formula; system; theory; remark; result
gaseous NiF⁻; anion of: nickel monofluoride; ωB97M-V//ωB97X-D3(BJ); "a ground state's spin is unsure; an electronic state is unsure"; 2S+1 (ground state) 3
gaseous RuO3; -; ωB97M-V//PBE0-D3(BJ); -; ground-state 2S+1 1
gaseous RuI2(CO)2⁻; anion of: dicarbonyldiiodoruthenium; ωB97M-V//ωB97X-D3(BJ); -; 2S+1 (ground state) 2
gaseous WCl4Br⁻; anion of: bromotetrachlorotungsten; ωB97M-V//ωB97X-D3(BJ); -; 2S+1 (ground state) 3
gaseous MoCp(CO)2⁻; anion of: dicarbonyl(cyclopentadienyl)molybdenum; ωB97M-V//ωB97X-D3(BJ); -; 2S+1 (ground state) 1
gaseous Si(OMe)(OEt); name: ethoxo(methoxo)silicon; ωB97M-V//ωB97X-D3(BJ); -; 2S+1 (ground state) 1
gaseous IrF2⁻; anion of: iridium difluoride; ωB97M-V//ωB97X-D3(BJ); -; 2S+1 (ground state) 3
gaseous MoO(NMe2)2; name: bis(dimethylamido)oxomolybdenum; ωB97M-V//ωB97X-D3(BJ); -; 2S+1 (ground state) 1
gaseous ClF2⁺; cation of: chlorine difluoride; ωB97M-V//ωB97X-D3(BJ); -; 2S+1 (ground state) 1
gaseous Rh(hfac)(CO)⁺; cation of: carbonyl(hexafluoroacetylacetonato)rhodium; ωB97M-V//ωB97X-D3(BJ); -; 2S+1 (ground state) 2
gaseous IrBr4; -; ωB97M-V//PBE0-D3(BJ); a ground state's spin is unsure; ground-state 2S+1 2
gaseous ReI5⁻; anion of: rhenium pentaiodide; ωB97M-V//ωB97X-D3(BJ); -; 2S+1 (ground state) 4
gaseous SnCl; -; ωB97M-V//ωB97X-D3(BJ); -; multiplicity of the electronic ground state 2
gaseous SiMe2(NiPr2)⁺; cation of: (diisopropylamido)dimethylsilicon; ωB97M-V//ωB97X-D3(BJ); -; 2S+1 (ground state) 1
gaseous WSF2⁻; anion of: difluorosulfidotungsten; ωB97M-V//ωB97X-D3(BJ); -; 2S+1 (ground state) 2
gaseous [Cu(OEt)]2; -; ωB97M-V//PBE0-D3(BJ); -; ground-state 2S+1 1
gaseous Al(NCO); name: (isocyanato)aluminium; ωB97M-V//ωB97X-D3(BJ); -; 2S+1 (ground state) 1
gaseous RuOBr3; name: tribromooxoruthenium; ωB97M-V//ωB97X-D3(BJ); -; 2S+1 (ground state) 2
gaseous YCp⁻; anion of: (cyclopentadienyl)yttrium; ωB97M-V//ωB97X-D3(BJ); -; 2S+1 (ground state) 2
gaseous FeBr2(CO)4⁻; anion of: dibromotetracarbonyliron; ωB97M-V//ωB97X-D3(BJ); -; 2S+1 (ground state) 2
gaseous IrHF3⁺; cation of: trifluorohydridoiridium; ωB97M-V//ωB97X-D3(BJ); -; 2S+1 (ground state) 1
gaseous TaF2(NH2); name: amidodifluorotantalum; ωB97M-V//ωB97X-D3(BJ); -; 2S+1 (ground state) 1
gaseous hfac⁺; rearranged, cation of: the neutral radical of the hexafluoroacetylacetonato ligand; ωB97M-V//ωB97X-D3(BJ); the ion is at best metastable; 2S+1 (ground state) 1
gaseous VCl3(OEt); -; ωB97M-V//PBE0-D3(BJ); -; ground-state 2S+1 2